First-principles data

When a neutral missing Si atom (next to 2 Si and 2 Sn) in tetragonal tin silicide (SnSi3) (P-4m2) (in the silicon-rich limit, using a cell of 32 atoms) is calculated with MACE-MPA-0 (machine-learned potential), the formation energy is 1.37 eV.

We ran PET-OMAD-S (machine-learned potential) on a neutral missing Cd atom in rhombohedral Cd1 H6 Si1 (R-3) (32-atom supercell, referenced to the pure elements) (remark: doubtful: it relaxed to a cell whose proportions differ from the given one's by over 8%) and found that its formation energy is 1.93 eV.

We ran DFT-LDA on a neutral Se-on-Ga antisite (next to 1 Ga and 3 Se) in hexagonal Ga2 S1 Se1 (P6_3mc) (in-plane strain: -1.5% biaxial, plane: (0001), cell size: 32 atoms, μ_i = μ_i(pure element)) (remark: doubtful: it includes the strain energy of another functional's geometry) and found that its formation energy is 2.30 eV.

We ran MACE-MPA-0 (machine-learned potential) on a neutral Sb-on-Ga antisite in zinc blende GaSb (F-43m) (in the antimony-rich limit, using a cell of 32 atoms) and found that its formation energy is 0.70 eV.

We ran GGA-PBEsol on a neutral As-on-Sb antisite (next to 4 Al) in monoclinic Al6 As5 Ga1 Sb2 (Cm) (42-atom supercell, referenced to the pure elements) and found that its formation energy is -0.83 eV.

We ran SevenNet-l3i5 (machine-learned potential) on a neutral Pt-on-Ni antisite (site 4 of 5) in monoclinic iridium platinum nickel silicide (IrPt2Ni5Si8) (Pm) (32-atom supercell, referenced to the pure elements) and found that its formation energy is -0.24 eV.

We ran r²SCAN+rVV10 on a neutral Mg self-interstitial in β-NaFeO2-type MgSiN2 (32-atom supercell, referenced to the pure elements) (remark: doubtful: it includes the strain energy of another functional's geometry) and found that its formation energy is 7.35 eV.

When a neutral missing O atom (next to 1 Ga and 2 Sc) in monoclinic scandium gallium aluminum oxide (ScGa2AlO6) (Cm) (30-atom supercell, referenced to the pure elements) is calculated with GGA-PBE, the formation energy is 4.60 eV.